La2AuPb3Si3 (Amm2), at 1 GPa | DFT (PBE) | density of states within about 0.2 eV of the Fermi level: 0.574 states/eV per atom